DFT results

AlMe3 adsorbed on Si(111) with one Cl on each top Si atom, coverage 0.87 per nm², intact; CCSD(T)-corrected RPA+rSE//r2SCAN+rVV10 (remark: not checked against measurements; counts from the monomer, though the vapour can be largely dimers; at best metastable, as a reacted form is lower in r2SCAN+rVV10); E_ads (negative for stable adsorption): -0.36 eV
SiO2 (amorphous) with 2.1 × 10¹⁴ OSiMe3/cm² and 2.1 × 10¹⁴ OH/cm², etch step (*O)3Si(OH) + H2O(g) → (*O)2Si(OH)2 + *OH (H2O breaking the Si-O back bond), at the Si that starts bonded to O at 1.60, O at 1.61, O at 1.62 and O at 1.65 Å, whose 1.65 Å bond breaks, 1.45 nm² cell; rev-vdW-DF2//r2SCAN+rVV10 (remark: not checked against measurements; one patch of a glass that a learned potential made; one site of one small amorphous model); reactant adsorption energy (negative if bound): -0.51 eV; E_rxn (product minus isolated reactants): -0.06 eV; energy of reaction from isolated reactants to product at the most favorable site sampled: -0.13 eV
low-density amorphous InGaZnO4 (4.75 g/cm³), Ga atom (with a share of the trapped electrons; neighbours O at 1.82, 1.85 and 1.88 Å; nearest metal In at 2.65 Å; 1.9 Å from the defect) at an O vacancy holding one H (charge -1; as H on metal; the missing O was bonded to 2 In and 1 Ga; nearest metals Ga at 1.9 Å, In at 2.0 Å, In at 2.2 Å, Zn at 3.3 Å and Zn at 3.4 Å); r2SCAN meta-GGA (remark: a learned potential made the glass; the structure isn't a minimum in HSE06; metals trap two of the electrons, and in HSE06 such forms are almost never as stable as charge +1); number of s electrons gained within the atom's sphere on introducing the defect: 0.06
gas-phase ion-pair formation e⁻ + Rh(NH2)(chd) → Rh(NH2)⁻ + chd⁺ + e⁻, chd: 1,3-cyclohexadiene; B2GP-PLYP-D3(BJ)//ωB97X-D3(BJ) (remark: not checked against measurements; the double hybrid and the other functionals disagree); thermochemical threshold at 0 K: 10.76 eV
wurtzite AlN with Cr on 8.33% of the cation sites, stress-free, one quasi-random Al44Cr4N48 cell; r2SCAN meta-GGA (remark: the cell is held, and may deform if free); static relative permittivity ε_r normal to c at constant strain: 8.91; static dielectric tensor component ε_33 at fixed strain: 10.18
atomic N adsorbed on β-Si3N4(0001) with 6.0 NH2 and 6.0 NH per nm², coverage 0.67 per nm²; rev-vdW-DF2//r2SCAN+rVV10 (remark: not checked against measurements; at best metastable, as a reacted form is lower in r2SCAN+rVV10; a bond of the surface opens); E_ads (negative for stable adsorption): -1.70 eV; adsorption energy E_ads, with ½ E(N2) as the adsorbate reference: 3.45 eV
reaction [RuCl2(CO)3]2(g) + 13 SiH2Cl2(g) → Ru2Si3(s) + 10 SiHCl3(g) + 6 CO(g) + 8 H2(g); CCSD(T) with measured sublimation enthalpies and rev-vdW-DF2's formation energy of the solid; ΔH_rxn(298 K): -3.20 eV
gas-phase dissociative ionization e⁻ + tBuNH2 → tBu + NH2⁺ + 2 e⁻, parent molecule: tert-butylamine; ωB97M-V//ωB97X-D3(BJ); thermochemical threshold at 0 K: 14.70 eV
Mo(110) surface with a 1/2 ML (2×1) oxygen overlayer in threefold sites, Ta atom (in Cl4Ta; bonded to 4 Cl, and to 2 O of the surface) of reacted TaCl5 (split into Cl4Ta (on Mo and O) and Cl (on Mo)), coverage 0.89 per nm²; RPBE ΔSCF on r2SCAN+rVV10 geometries (remark: its lab check passed, but had no case like this; its calibration, in a metal, may not carry over; other products may be lower; less sure for a transition metal in a compound); BE(Ta 4f7/2) relative to the Fermi edge with single-line experimental calibration: 24.93 eV
electron-impact ion-pair formation from gas-phase FeF(CO)2 producing FeF(CO)⁻ and CO⁺; B2GP-PLYP-D3(BJ)//ωB97X-D3(BJ) (remark: not checked against measurements; a ground state's spin is unsure; spin-contaminated); thermochemical threshold at 0 K: 13.56 eV
layered perovskite Sr2TiO4 (Ruddlesden-Popper) with 1 K in place of Sr and 1 Ta in place of Ti for every 4 formula units, lowest arrangement found, stress-free, space group Pmm2; r2SCAN+rVV10 (remark: not checked against measurements); fraction of O character at the top of the valence band: 0.97; Ti contribution to the conduction band minimum: 0.62; Ta contribution to the conduction band minimum: 0.32
Ge (Fd-3m) with Sb on 1.85% of the Ge sites (8.1×10²⁰ cm⁻³), periodic array of neutral dopants, at the undoped r2SCAN lattice, no spin-orbit coupling, conduction band edge taken at L; r2SCAN meta-GGA (remark: not checked against measurements); electron Fermi energy (E_F − E_c) from the unperturbed host band structure at the same carrier concentration: 0.436 eV; rigid-band density of states at the Fermi level of the undoped host at the same electron concentration: 5e+21 per eV per cm³
the gas-phase reaction Li(acac) + H2O → Li(OH) + Hacac, acac: acetylacetonato; PBE0-D3(BJ) (remark: not checked against measurements); ΔH(298 K) of reaction: 146.5 kJ/mol; reaction entropy change at 298 K, 1 bar: 20 J/(mol K)
gaseous ZnMe2(NHMe2), name: (dimethylamine)dimethylzinc; ωB97M-V//ωB97X-D3(BJ); C 2p contribution to the orbital from which the electron is removed in vertical ionisation: 85 %; C 2s contribution to the orbital from which the electron is removed in vertical ionisation: 7 %; portion of the vertically ionised orbital falling outside the shells occupied in the free atoms: 5 %; hole-orbital RMS radius (vertical ionisation): 2.0 Å
the reaction Rh(CH2CHCHCH2)* + O* → Rh(CH2CHCCH2)* + OH* on Rh(211); r2SCAN+rVV10//rev-vdW-DF2 (remark: the same calculation in rev-vdW-DF2 missed its lab check; the slab's lower magnetic state isn't used); activation barrier from reactants adsorbed at infinite separation: 1.69 eV
gas-phase reaction AsCl2(hmds) → AsCl2 + hmds, hmds: bis(trimethylsilyl)amido; a collision-limit estimate on PBE0-D3(BJ) (remark: not checked against measurements); log10 of an upper bound on the high-pressure rate constant in s⁻¹ at 200 °C: -12.4; log10 of an upper bound on the high-pressure rate constant in s⁻¹ at 300 °C: -6.6; log10 of an upper bound on the high-pressure rate constant in s⁻¹ at 400 °C: -2.5
6-cation-layer rutile (P42/mnm) TiO2(100) slab in vacuum, 2×2 cell, with 8 H2O taken up on each face per 54 Å² cell; r2SCAN on r2SCAN+rVV10 geometries (remark: not checked against measurements; these methods wrongly put other TiO2 phases below rutile); energy above the bulk rutile polymorph (P42/mnm) plus free H2O at 0 K: -278.4 meV per cation
otherwise H-covered GaN(0001), reaction NH3(g) + CH3* → NH2* + CH4(g) (exchange with a surface group; the molecule's H atom bonds to the surface group's C atom, and the rest of the molecule stays on the surface) at a surface Ga atom, H on three top atoms in four, a neighbouring Ga bears H, 1.05 nm² cell; r2SCAN+rVV10 (remark: not checked against measurements); adsorption energy before reaction (negative if bound): -1.97 eV; E_rxn (separated products vs. separated reactants): -0.75 eV; reaction energy ΔE, separated reactants → adsorbed products (before desorption): -0.69 eV
H + TaBr5 → HBr + TaBr4 (abstraction, gas phase); transition-state theory with Eckart tunneling on PBE0-D3(BJ)//ωB97X-D3(BJ) (remark: not checked against measurements; strong spin-orbit coupling is left out); decadic logarithm of the reaction rate constant in cm³ per molecule per second at 100 °C in the high-pressure limit: -10.3; decadic logarithm of the reaction rate constant in cm³ per molecule per second at 200 °C in the high-pressure limit: -10.2; decadic logarithm of the reaction rate constant in cm³ per molecule per second at 300 °C in the high-pressure limit: -10.1; decadic logarithm of the reaction rate constant in cm³ per molecule per second at 400 °C in the high-pressure limit: -10.0
the gas-phase dissociative ionization e⁻ + Hf(NMe2)2(OH) → Hf(NMe2)(OH) + NMe2⁺ + 2 e⁻; B2GP-PLYP-D3(BJ)//ωB97X-D3(BJ) (remark: not checked against measurements; a ground state's spin is unsure; the ion is taken intact, though it has a lower isomer); thermochemical threshold at 0 K: 12.58 eV
hydrogenated a-SiCN containing 21 atom % H (Si46N32C26H28 supercell), reaction Si-N + NH3 → Si-NH2 + H-N of one molecule with one Si-N bond, at one 1.73 Å bond picked as typical, with the attacked Si bonded to 1 H, 2 N and 1 C, and the leaving N to 3 Si at angles of 123° and 126° to the bond; PBE0-D3(BJ) on r2SCAN+rVV10 geometries (remark: barely checked against measurements; the glass is a bond-switching model; this glass's gap and easiest reactions may be those of defects; probably about 0.2 eV too low, to judge by coupled cluster on molecules; the attacked bond doesn't fully break); TS energy (relative to the isolated molecule and bare glass): 2.53 eV
ZrB2 [P6/mmm, hexagonal], AlB2-type structure, in shear on (0001) along [2-1-10], other stresses relaxed; r2SCAN meta-GGA; ΔV/V_0 at shear strain γ = 21%: 4.6 %
substrate-free Hf0.5Zr0.5O2 film with a thickness of 8 cation layers, cut parallel to the (110) plane of the polar Pca21 crystal, polar axis c, Hf and Zr in alternate planes, with 2 × (O replaced by 2 F) on each face per 37 Å² cell; r2SCAN+rVV10 (remark: not checked against measurements); interlayer relaxation between cation layers 1 and 2 relative to the bulk (numbered from the surface, averaged over both faces): 3.8 %; interlayer relaxation between cation layers 2 and 3 relative to the bulk (numbered from the surface, averaged over both faces): -1.7 %; interlayer relaxation between cation layers 3 and 4 relative to the bulk (numbered from the surface, averaged over both faces): 2.5 %; interlayer relaxation between cation layers 4 and 5 relative to the bulk (numbered from the surface, averaged over both faces): -1.2 %
an O dangling bond (backed by one Si) near the interface of SiO2 on the polar faces of 4H-SiC, 3.3 Å into the amorphous SiO2 from interface 1, the Si face, (0001), of 4H-SiC against SiO2, total charge 0, reaction: O-H + H′2 → O-H′ + HH′; r2SCAN meta-GGA (remark: one path at one site in one model; the same calculation in HSE06 missed its lab check); E(initial) w.r.t. isolated passivated site (q = 0) + gas-phase H2: 0.10 eV; E_TS − [E(neutral passivated site) + E(H2, gas)]: 3.18 eV; final-state energy relative to the isolated neutral passivated site and gas-phase H2: 0.06 eV